| Crystal | Symmetry | Functional | V/N [Å^3/atom] |
|---|---|---|---|
| cubic WRhNi4 intermetallic | #216 | MACE-MPA-0 (machine-learned potential) | 12.0 |